First-principles data

With DFT (PBE), we obtain for Sc2O2Te [I4/mmm] (+1% [001] uniaxial strain) an E_strained − E_unstrained of 0.620 meV atom⁻¹ and a uniaxial tensile stress (negative in compression) of 1.303 GPa.
With EAM (force field), we obtain for TiTaMo4 [Amm2] (+0.8% [001] uniaxial strain) an E_strained − E_unstrained of 0.847 meV atom⁻¹ and a uniaxial tensile stress (negative in compression) of 2.093 GPa.
Calculations on Ag6SiMoO8 [R3] (+2.25% biaxial strain in the (10-10) plane) with PET-OMat-S (machine-learned potential) yield an E_strained − E_unstrained of 2.716 meV atom⁻¹ and a direction-averaged in-plane stress σ_ip (positive for tension) of 1.179 GPa.
Calculations on In3ScO6 [R3] ((0001) in-plane biaxial strain of -1.5%) with DFT (PBEsol) yield an E_strained − E_unstrained of 5.851 meV atom⁻¹ and a direction-averaged in-plane stress σ_ip (positive for tension) of -4.817 GPa.
With PET-MAD-S 1.6 (machine-learned potential), we obtain for GeSiO4 [C2] (-1.5% uniaxial strain along [100]) an E_strained − E_unstrained of 0.669 meV atom⁻¹ and a uniaxial tensile stress (negative in compression) of -0.907 GPa.
Calculations on a nanosheet of GaS (gallium(II) sulfide) (strained -1.2% along both in-plane axes) with DFT (PBE) yield an E_strained − E_unstrained of 2.945 meV atom⁻¹ and a mean in-plane 2D stress (positive = tensile) of -1.315 N/m.
With DFT (PBE), we obtain for AgSbSeTe [P3m1] (-2% biaxial strain in the (0001) plane) an E_strained − E_unstrained of 5.259 meV atom⁻¹ and a direction-averaged in-plane stress σ_ip (positive for tension) of -1.589 GPa.
With rigid-ion Morse (force field), we obtain for ordered Mg0.5Zn0.5O [P3m1] (-3% strain along [0001], no Poisson relaxation) an E_strained − E_unstrained of 4.674 meV atom⁻¹ and a uniaxial tensile stress (negative in compression) of -4.088 GPa.
With MACE-MPA-0 (machine-learned potential), we obtain for ABW-type CsAlSiO4 (+1.2% shear, axes [010] and [001]) an E_strained − E_unstrained of 0.369 meV atom⁻¹ and a stress in shear of 0.574 GPa.
With PET-OMat-S (machine-learned potential), we obtain for Co3Ni4Cu3 [P3m1] ((0001) in-plane biaxial strain of -3%) an E_strained − E_unstrained of 26.31 meV atom⁻¹ and a direction-averaged in-plane stress σ_ip (positive for tension) of -13.50 GPa.
With SevenNet-l3i5 (machine-learned potential), we obtain for Co3Ni2Si10 [Immm] (-1% biaxial strain in the (100) plane) an E_strained − E_unstrained of 1.608 meV atom⁻¹ and a direction-averaged in-plane stress σ_ip (positive for tension) of -2.050 GPa.
With SevenNet-l3i5 (machine-learned potential), we obtain for Ge3Si5 [Amm2] (-1.6% uniaxial strain along [010]) an E_strained − E_unstrained of 1.964 meV atom⁻¹ and a uniaxial tensile stress (negative in compression) of -1.818 GPa.